When P on the S site in AlLiS$_4$Zn$_2$ [Pc] is calculated with the study of a defect (r2SCAN+rVV10, along one configuration coordinate), the room-temperature linewidth of the acceptor emission band is 0.45 eV and the defect Huang-Rhys factor S is 16.2.
We ran the study of a defect (r2SCAN, along one configuration coordinate) on Te on the I site in I$_3$SbSr$_3$ [I4$_1$32] and found that its room-temperature linewidth of the acceptor emission band is 0.35 eV and its defect Huang-Rhys factor S is 29.2.
We ran the study of a defect (r2SCAN, along one configuration coordinate) on P on the S site in zincblende BeS and found that its room-temperature linewidth of the acceptor emission band is 0.49 eV and its defect Huang-Rhys factor S is 7.8.
When As on the Se site in Al$_5$Cu$_2$Li$_3$S$_6$Se$_4$ [C222] is calculated with the study of a defect (r2SCAN, along one configuration coordinate), the room-temperature linewidth of the acceptor emission band is 0.39 eV and the defect Huang-Rhys factor S is 11.2.
When P on S's site in Li7Ba6Cu3MgGe4Si2S24 [P2] is calculated with r2SCAN, the room-temperature linewidth of the acceptor emission band is 0.33 eV.
We ran the study of a defect (r2SCAN, along one configuration coordinate) on Ni on the Cu site in chalcopyrite AlCuS$_2$ [I-42d] and found that its room-temperature linewidth of the acceptor emission band is 0.25 eV and its defect Huang-Rhys factor S is 4.5.
We ran the study of a defect (r2SCAN+rVV10, along one configuration coordinate) on Sb on the Te site in Al$_2$Te$_3$ [P6$_1$] and found that its room-temperature linewidth of the acceptor emission band is 0.27 eV and its defect Huang-Rhys factor S is 6.4.
We ran the study of a defect (r2SCAN, along one configuration coordinate) on N on the O site in delafossite CuO$_2$Sc [R-3m] and found that its room-temperature linewidth of the acceptor emission band is 0.45 eV and its defect Huang-Rhys factor S is 6.9.
When Pd on Ag's site in AgPN2 [I-42d] is calculated with the study of a defect (r2SCAN, along one configuration coordinate), the room-temperature linewidth of the acceptor emission band is 0.45 eV and the defect Huang-Rhys factor S is 6.5.
When Cd on the In site in In$_2$S$_4$Sr [Fddd] is calculated with the study of a defect (r2SCAN+rVV10, along one configuration coordinate), the room-temperature linewidth of the acceptor emission band is 0.42 eV and the defect Huang-Rhys factor S is 26.0.
When C on the N site in Cl$_2$HfN$_2$Zr [R3m] is calculated with the study of a defect (r2SCAN+rVV10, along one configuration coordinate), the room-temperature linewidth of the acceptor emission band is 0.44 eV and the defect Huang-Rhys factor S is 9.4.
When As on Se's site in Mg3In4Se9 [C2] is calculated with the study of a defect (r2SCAN+rVV10, along one configuration coordinate), the room-temperature linewidth of the acceptor emission band is 0.37 eV and the defect Huang-Rhys factor S is 23.6.
When As on the Se site in Ge$_2$OSe$_6$Sr$_2$Zn [P-42$_1$m] is calculated with the study of a defect (r2SCAN+rVV10, along one configuration coordinate), the room-temperature linewidth of the acceptor emission band is 0.36 eV and the defect Huang-Rhys factor S is 14.9.
When P on the S site in CdS$_5$Zn$_4$ [I-4] is calculated with the study of a defect (r2SCAN+rVV10, along one configuration coordinate), the room-temperature linewidth of the acceptor emission band is 0.35 eV and the defect Huang-Rhys factor S is 13.1.
When C on the N site in FNTh [Pnma] is calculated with the study of a defect (r2SCAN, along one configuration coordinate), the room-temperature linewidth of the acceptor emission band is 0.49 eV and the defect Huang-Rhys factor S is 12.6.
We ran the study of a defect (r2SCAN+rVV10, along one configuration coordinate) on Si on the P site in Al$_5$AsP$_4$ [Cmc2$_1$] and found that its room-temperature linewidth of the acceptor emission band is 0.26 eV and its defect Huang-Rhys factor S is 4.7.